Simulation summary

evGW0@r2SCAN run on CdSnMg2Se4 (No. 12) finished: computed band gap = 0.97 eV
r²SCAN run on BeCd5S3Se3 (No. 156) finished: density = 4.959 g/cm³, mean distance to the nearest neighbour = 2.472 Å, lattice constant a = 4.127 Å, lattice constant c = 20.53 Å, mean distance from the Cd site to its 4 nearest neighbours = 2.578 Å
r2SCAN+SOC run on Sc4PtNi2Al (R-3m), -1% biaxial strain in the (0001) plane finished: density of states within about 0.2 eV of the Fermi level = 0.620 states/eV per atom
MACE-MPA-0 (machine-learned potential) run on Pt3Sc2Ca (No. 123) (remark: without LO-TO splitting) finished: highest zone-center phonon frequency = 240 cm⁻¹